DFT results

Within DFT (PBEsol), HfSiGe2O8 (#12) is found to have a bulk modulus B_0 of 239 GPa.
Pt7Co (I4/mmm) was studied in DFT (r2SCAN) (remark: not the ground state), where its bulk modulus B_0 equals 258 GPa.
LaCoGa2 (Cmcm) was studied in PET-OMat-S (machine-learned potential), where its bulk modulus B_0 equals 78 GPa.
Ge9Si (#82) was studied in GFN1-xTB (tight binding), where its bulk modulus B_0 equals 68 GPa.
Within DFT (r2SCAN), Sr3CaS4 (P4/mmm) is found to have a bulk modulus B_0 of 54 GPa.
Within EAM (force field), Co3AgCu4 (#25) is found to have a bulk modulus B_0 of 126 GPa.
Within PET-OMat-S+D3(BJ) (machine-learned potential), K2Sb2TeSe3 (#1) is found to have a bulk modulus B_0 of 16 GPa.
Within DFT (PBEsol), cubic Laves phase HfW2 is found to have a bulk modulus B_0 of 237 GPa.
Within DFT (PBEsol), NbV8Mo (#12) is found to have a bulk modulus B_0 of 202 GPa.
Within r2SCAN+rVV10, NbPt2Se5Te (P3m1) is found to have a bulk modulus B_0 of 41 GPa.
Within DFT (PBEsol), VSn2 (#70) is found to have a bulk modulus B_0 of 107 GPa.
RbUF6 (#148) was studied in DFT (PBEsol), where its bulk modulus B_0 equals 13 GPa.